Simulation summary

Calculations on the (001) surface of NiCu26Ge3 (Pm) with RPBE (remark: relaxed again to a volume 9% larger than its try's) yield a RPBE-calculated hydrogen adsorption energy ΔE_H* of -0.23 eV, a DFT-RPBE OH adsorption energy of -0.04 eV and a RPBE ΔΔE_ads (H − OH) of -0.19 eV.
With RPBE, we obtain for the (001) surface of GaCr4B4 (Immm, no. 71) a RPBE-calculated hydrogen adsorption energy ΔE_H* of -0.26 eV, a RPBE-calculated sulfur adsorption energy ΔE_S* of -0.86 eV and a difference in energy of adsorption (H minus S) at the GGA-RPBE level of 0.60 eV.
With RPBE, we obtain for the (111) surface of ScRu2B2 (Fddd) (slab: large) a RPBE-calculated hydrogen adsorption energy ΔE_H* of -0.72 eV, a RPBE-calculated nitrogen adsorption energy ΔE_N* of -0.98 eV and a difference in energy of adsorption (H minus N) at the GGA-RPBE level of 0.26 eV.
Calculations on the (113) surface of Ti2AlSi3 (Amm2) (slab: large) with RPBE yield a RPBE-calculated hydrogen adsorption energy ΔE_H* of -0.26 eV.
Calculations on the (001) surface of Ga5Fe (I4/mcm, no. 140) (slab: large) with RPBE yield a RPBE-calculated hydrogen adsorption energy ΔE_H* of -0.20 eV, a DFT-RPBE CO adsorption energy of -0.91 eV and a RPBE ΔΔE_ads (H − CO) of 0.71 eV.
With RPBE, we obtain for the (001) surface of FeMn2N3 (I4/mmm, no. 139) a RPBE-calculated hydrogen adsorption energy ΔE_H* of -0.02 eV, a DFT-RPBE OH adsorption energy of 0.36 eV and a RPBE ΔΔE_ads (H − OH) of -0.38 eV.
With RPBE, we obtain for the (11-22) surface of Zr6HfSc2N9 (P-31m, no. 162) (slab: large) a RPBE-calculated hydrogen adsorption energy ΔE_H* of -0.18 eV.
With RPBE, we obtain for the (011) surface of MnP-type nickel germanide (slab: large) a RPBE-calculated hydrogen adsorption energy ΔE_H* of 0.01 eV, a RPBE-calculated sulfur adsorption energy ΔE_S* of -0.60 eV and a difference in energy of adsorption (H minus S) at the GGA-RPBE level of 0.60 eV.
Calculations on La2Au3Sn5 (Cmc21) with RPBE yield a RPBE-calculated hydrogen adsorption energy ΔE_H* of -0.15 eV, a DFT-RPBE CO adsorption energy of -0.71 eV and a RPBE ΔΔE_ads (H − CO) of 0.57 eV.
With RPBE, we obtain for the (100) surface of LaSrPTe (Pmmn, no. 59) (remark: relaxed again to a volume 10% larger than its try's) a RPBE-calculated hydrogen adsorption energy ΔE_H* of 0.56 eV.
With RPBE, we obtain for the (0001) surface of Al4Ir2Mn (R-3m, no. 166) a RPBE-calculated hydrogen adsorption energy ΔE_H* of -0.33 eV.
Calculations on the (001) surface of Cr7Rb3O12 (C2/m, no. 12) with RPBE yield a RPBE-calculated hydrogen adsorption energy ΔE_H* of -0.01 eV.
With RPBE, we obtain for the (111) surface of YNi4Zn (F-43m) a RPBE-calculated hydrogen adsorption energy ΔE_H* of -0.75 eV, a RPBE-calculated nitrogen adsorption energy ΔE_N* of -0.60 eV and a difference in energy of adsorption (H minus N) at the GGA-RPBE level of -0.15 eV.
With RPBE, we obtain for the (001) surface of nickel(II) telluride (P4/nmm, no. 129) a RPBE-calculated hydrogen adsorption energy ΔE_H* of 0.58 eV.
Calculations on the (001) surface of Th3SrCN3 (I4/mmm, no. 139) with RPBE yield a RPBE-calculated hydrogen adsorption energy ΔE_H* of -0.69 eV.
Calculations on the (112) surface of SnZn3Cu2Ni2 (P-4m2, no. 115) with RPBE yield a RPBE-calculated hydrogen adsorption energy ΔE_H* of -0.17 eV.
Calculations on the (0001) surface of RbNa2Pd3P2 (R-3m) with RPBE (remark: relaxed again to a volume 8% larger than its try's) yield a RPBE-calculated hydrogen adsorption energy ΔE_H* of -0.07 eV.
Calculations on the (10-10) surface of Na3IrHg2Sn3 (P-62m) (slab: large) with RPBE (remark: relaxed again to a volume 11% larger than its try's) yield a RPBE-calculated hydrogen adsorption energy ΔE_H* of -0.06 eV, a DFT-RPBE CH3 adsorption energy of 0.86 eV and a RPBE ΔΔE_ads (H − CH3) of -0.92 eV.
With RPBE, we obtain for the (001) surface of W2TaC (P4/nmm, no. 129) (slab: large) a RPBE-calculated hydrogen adsorption energy ΔE_H* of -0.23 eV.
Calculations on MgTiNi2Sb2 (I-42d) with RPBE yield a RPBE-calculated hydrogen adsorption energy ΔE_H* of -0.66 eV.
With RPBE, we obtain for the (111) surface of L12 Pt3Hf (slab: large) a RPBE-calculated hydrogen adsorption energy ΔE_H* of -0.49 eV, a DFT-RPBE CO adsorption energy of -1.37 eV and a RPBE ΔΔE_ads (H − CO) of 0.87 eV.
Calculations on the (001) surface of Fe2LaP2 (I4/mmm, no. 139) with RPBE yield a RPBE-calculated hydrogen adsorption energy ΔE_H* of -0.42 eV, a RPBE-calculated nitrogen adsorption energy ΔE_N* of -0.46 eV and a difference in energy of adsorption (H minus N) at the GGA-RPBE level of 0.04 eV.
With RPBE, we obtain for the (100) surface of Pd4Ni5Zr3 (Amm2, no. 38) a RPBE-calculated hydrogen adsorption energy ΔE_H* of -0.62 eV, a DFT-RPBE CO adsorption energy of -1.45 eV and a RPBE ΔΔE_ads (H − CO) of 0.83 eV.
Calculations on the (11-20) surface of SrBaTeS (R3m, no. 160) with RPBE (remark: relaxed again to a volume 11% larger than its try's) yield a RPBE-calculated hydrogen adsorption energy ΔE_H* of 1.32 eV.
Calculations on the (001) surface of Mn31LiSi8B12 (Pm, no. 6) with RPBE yield a RPBE-calculated hydrogen adsorption energy ΔE_H* of -0.68 eV, a DFT-RPBE NH adsorption energy of -0.99 eV and a RPBE ΔΔE_ads (H − NH) of 0.31 eV.
Calculations on the (010) surface of CoCuIn2Sn4 (C2/m) (slab: large) with RPBE yield a RPBE-calculated hydrogen adsorption energy ΔE_H* of 0.35 eV.
With RPBE, we obtain for the (001) surface of Zn9Ir26Nb9 (C2/m, no. 12) (slab: large) a RPBE-calculated hydrogen adsorption energy ΔE_H* of -0.02 eV.
With RPBE, we obtain for Ni2GaAlSi (P3m1) a RPBE-calculated hydrogen adsorption energy ΔE_H* of -0.17 eV.
With RPBE, we obtain for the (001) surface of Ac5RuS4 (I4/m) a RPBE-calculated hydrogen adsorption energy ΔE_H* of -0.80 eV, a DFT-RPBE NH adsorption energy of -0.64 eV and a RPBE ΔΔE_ads (H − NH) of -0.16 eV.
With RPBE, we obtain for the (0001) surface of D019 Co3W a RPBE-calculated hydrogen adsorption energy ΔE_H* of -0.58 eV, a RPBE-calculated nitrogen adsorption energy ΔE_N* of -0.69 eV and a difference in energy of adsorption (H minus N) at the GGA-RPBE level of 0.11 eV.
Calculations on the (201) surface of Ni5Co2 (C2/c, no. 15) with RPBE yield a RPBE-calculated hydrogen adsorption energy ΔE_H* of -0.40 eV, a DFT-RPBE OH adsorption energy of -0.06 eV and a RPBE ΔΔE_ads (H − OH) of -0.34 eV.
Calculations on Ba3O2Te (Immm) with RPBE (remark: −0.20 eV on another face) yield a RPBE-calculated hydrogen adsorption energy ΔE_H* of 0.12 eV.